Calculated properties

4H-silicon carbide (P6₃mc, no. 186), at a pressure of 3 GPa
functional: PBE
static dielectric constant: 10
expt.: SiC (4H, P63mc) at ambient pressure: static permittivity = 9.7 (300 K)

ordered Cd₀.₂Mg₀.₈O (I4̄m2, no. 119), biaxial ε_∥ = -0.8%, (001) plane
functional: r²SCAN
volume: 13 Å³ per atom

Hf1 N3 W2 (P3̄m1, no. 164)
functional: LDA
density of states within about 0.2 eV of the Fermi energy: 0.420 states/eV per atom

CdZnSSe (P3m1)
functional: LDA
ΔH_f: -0.7 eV/atom